{"compound": "In2Au2La", "space_group": "No. 129", "method": "DFT (r2SCAN)", "g(E_F) [per eV per atom]": 0.55}
{"compound": "Pt2Rh4Sc2B", "space_group": "No. 139", "method": "DFT (r2SCAN)", "reflectance at 450 nm [%]": 60, "reflectance at 550 nm [%]": 57, "reflectance at 633 nm [%]": 54, "reflectance at 650 nm [%]": 53}
{"compound": "Ba2Sr3Au4", "space_group": "P21/c", "method": "DFT (r2SCAN)", "density of states at the Fermi energy including spin-orbit interaction [per eV per atom]": 0.58}
{"compound": "C15H13Cl3N4O3S", "space_group": "P-1", "method": "r2SCAN+rVV10", "average partial charge on carbon by Bader partitioning [e]": 0.50, "average partial charge on hydrogen by Bader partitioning [e]": 0.14, "average partial charge on oxygen by Bader partitioning [e]": -1.19, "average partial charge on nitrogen by Bader partitioning [e]": -1.30, "average partial charge on sulfur by Bader partitioning [e]": 0.16, "average partial charge on chlorine by Bader partitioning [e]": -0.24}
{"compound": "HgNiF2", "space_group": "Fdd2", "method": "r2SCAN+U", "formation enthalpy [eV per atom]": -1.48}
{"compound": "PtLi2P2", "space_group": "No. 127", "method": "DFT (r2SCAN)", "per-atom electron population of the occupied Pt(5d) states": 8.9, "occupied Pt 5d band center relative to the Fermi level [eV]": -4.95, "per-atom electron population of the occupied P(3p) states": 3.9, "occupied P 3p band center relative to the Fermi level [eV]": -4.99}
{"compound": "NbSrO2N", "space_group": "No. 46", "method": "r2SCAN shifted to the HSE06 gap", "calculated absorption threshold measured from the band-gap energy [eV]": 0.43, "threshold energy for direct absorption of 10 per micrometer [eV]": 3.50, "optical absorption coefficient for vertical transitions at a wavelength of 589 nm [per μm]": 0.00, "η_max of an ideal 0.5 μm thick solar cell (direct transitions only) [%]": 3.6}
{"compound": "Cu2MgSi", "space_group": "No. 63", "method": "DFT (r2SCAN)", "CIE 1976 lightness": 82, "colour parameter a*": -6, "b*": 13, "chroma in the CIE L*a*b* colour space": 14}
{"compound": "Zn6Cu5Ni", "space_group": "No. 71", "method": "DFT (r2SCAN)", "average volume of nickel atoms by Bader partitioning [Å³]": 12.6, "average volume of copper atoms by Bader partitioning [Å³]": 12.5, "average volume of zinc atoms by Bader partitioning [Å³]": 12.0}
{"compound": "InAgGeTe4", "space_group": "No. 82", "method": "r2SCAN+rVV10", "average partial charge on silver by Bader partitioning [e]": 0.12, "average partial charge on indium by Bader partitioning [e]": 0.79, "average partial charge on germanium by Bader partitioning [e]": 0.42, "average partial charge on tellurium by Bader partitioning [e]": -0.33}
{"compound": "La3Mn2Ga9", "space_group": "Immm", "method": "DFT (r2SCAN)", "per-atom electron population of the occupied Ga(4s) states": 1.0, "occupied Ga 4s band center relative to the Fermi level [eV]": -6.77, "per-atom electron population of the occupied Ga(4p) states": 2.1, "occupied Ga 4p band center relative to the Fermi level [eV]": -3.15}
{"compound": "ZnSnP2", "space_group": "P-4m2", "method": "DFT (r2SCAN)", "m_e* [m_e]": 0.19}